Simulation summary

the reaction CHCHCHCH(C)O* → CHCCHCH(C)O* + H* on Mo(111)
functional: RPBE//rev-vdW-DF2
remark: not checked against measurements
reaction energy (each species adsorbed separately): 0.10 eV

reaction Ru(EtCp)2* + O* → Ru(cyclo[C(CH2CH2)CHCHCHCH])(EtCp)* + OH* on Ru(10-11)
functional: rev-vdW-DF2
remark: this method puts whole depositions too far uphill
reaction energy (each species adsorbed separately): -1.96 eV